{"compound": "LiGaO2", "space_group": "Pna21", "system": "-0.5% uniaxial strain along [010]", "method": "DFT-PBEsol", "directionally averaged hole effective mass (harmonic mean) [m0]": 1.066, "energy difference ΔE with respect to the unstrained lattice [meV per atom]": 0.125, "uniaxial stress σ (positive in tension) [GPa]": -0.518}
{"compound": "TiTaGe₂Si₂", "space_group": "C2, no. 5", "method": "DFT-r2SCAN", "remark": "doubtful: it includes the strain energy of another functional's geometry", "ΔHf [eV/atom]": -0.4}